Simulation summary

formula; space group; case; functional; remark; ΔE_sub [eV]
AlGa2In4P7; R3m; Cd substituting for In (Cd_In) (site 3 of 4), site fraction 1/12; r2SCAN; -; 1.17
Mg4CuGa; I422; In substituting for Mg, 1 in 16; HSE06; doubtful: it includes the strain energy of another functional's geometry; -0.12